Simulation summary

Ta2O5 (Pmmn), -2% biaxial strain in the (001) plane
functional: DFT (r2SCAN)
strain-induced change in total energy: 17.30 meV/atom
average in-plane stress (σ$_{xx}$ + σ$_{yy}$)/2 (tensile > 0): -9.937 GPa

antifluorite magnesium methanide
functional: SevenNet-0+D3(BJ) (machine-learned potential)
average volume per atom: 12.8 Å³/atom

Ag1 Co2 Ni3 (P4/mmm), +1.5% biaxial strain in the (001) plane, other dimensions held
functional: SevenNet-0 (machine-learned potential)
remark: without LO-TO splitting
highest Γ-point phonon frequency: 251 cm-1

Ni1 P2 Y1 (I-4m2)
functional: DFT-LDA
formation energy: -1.17 eV/atom

Al1 As2 Ba1 Cu1 (I-4m2)
functional: PET-OMAD-S (machine-learned potential)
remark: without LO-TO splitting
highest Γ-point phonon frequency: 342 cm-1

Ga2 Li2 Se3 Te1 (C2), -2% biaxial strain in the (010) plane
functional: DFT (r2SCAN)
strain-induced change in total energy: 3.692 meV/atom
average in-plane stress (σ$_{xx}$ + σ$_{yy}$)/2 (tensile > 0): -1.220 GPa

Mg1 S2 Se1 Zn2 (P3m1)
functional: DFT (r2SCAN)
hole effective mass (harmonic mean over directions): 0.414 m_0

Cd3 Mg3 Se2 Te4 (P3m1)
functional: MACE-MPA-0 (machine-learned potential)
average volume per atom: 33.2 Å³/atom

cubic antiperovskite Sr$_3$SiO
functional: DFT (PBEsol)
bulk modulus B: 53 GPa

hcp elemental ruthenium, -1.5% uniaxial strain along [0001]
functional: hybrid DFT (HSE06)
frequency of the lowest Γ-point optical mode (negative values denote imaginary frequencies): 221.5 cm-1

LaTi2Zn (P4mm)
functional: DFT (PBEsol)
frequency of the lowest Γ-point optical mode (negative values denote imaginary frequencies): 90.86 cm-1

O5 Sr1 W1 Zn1 (C2/c)
functional: PET-OMat-S (machine-learned potential)
bulk modulus B: 94 GPa

As1 Ba1 Co1 O6 (P312)
functional: hybrid DFT (HSE06)
calculated E$_g$: 2.12 eV

Ba1 Cu1 Mg1 (P-6m2)
functional: DFT-LDA
density of states within about 0.2 eV of the Fermi energy: 0.646 states/eV per atom
avg. Fermi velocity v$_F$: 5.151 10⁵ m/s

Mg3ZnO4 (Pm-3m), -1% biaxial strain in the (001) plane
functional: N12
calculated E$_g$ (direct): 3.917 eV

C2 Cu1 Na1 (P4/mmm)
functional: DFT (PBEsol)
average volume per atom: 16.9 Å³/atom